Computed values

Pb2CrO4(TeO3) (space group P21/c) by r²SCAN shifted to the HSE06 gap => n∞ 2.20, ε∞ 4.84, RI at 589 nm 2.30, long-wavelength Δn 0.048, Δn(589 nm) 0.044, Abbe number Vd 14
rhombohedral Sc4IrZnGa2 intermetallic (space group R-3m) by r2SCAN => worst-axis resistivity scaling figure of merit ρ0 × λ 22.1 ×10⁻¹⁶ Ω m²
tetragonal BiMg30FeO32 (bismuth magnesium iron oxide) (space group P4/mmm) by r²SCAN+U => iron site moment 2.69 μ_B
hexagonal ZrNiAs (zirconium nickel arsenide) (space group P63/mmc) by r2SCAN => interband ε2 at 3 eV 11, interband ε2 at 5 eV 10